hybrid DFT (HSE06) gives Hg₄MnSe₄Te (I4̄) a magnetic moment per atom of 0.50 μB/atom.